{"formula": "hydroxylated α-Al2O3(1-102), with 4.1 terminal OH and 4.1 bridging OH per nm²", "case": "ordered monolayer of the aminosilane C8H21NSi (O-H* + R-SiMe2(NMe2) → O-SiMe2R* + HNMe2, R = butyl), 2.74 molecules per nm², 2 per cell", "xc": "rev-vdW-DF2", "remark": "this kind of calculation missed its lab check", "monolayer thickness (from the uncoated surface's top atom to the molecules', not counting H) [Å]": 5.9}
{"formula": "amorphous Ga-Zn-O with Ga:Zn = 1:1", "case": "O atom (bonded to 1 Ga and 2 Zn; 3.85 Å from the defect) at interstitial H (charge +1; as a hydroxyl; nearest metals Ga at 2.4 Å, Zn at 2.6 Å, Ga at 3.2 Å, Zn at 3.4 Å and Zn at 3.6 Å)", "xc": "r²SCAN", "remark": "such values missed their lab check; a learned potential made the glass; includes a lasting rearrangement of the glass", "quadrupole coupling C_Q of ¹⁷O [MHz]": 4.86, "field-gradient asymmetry η": 0.34}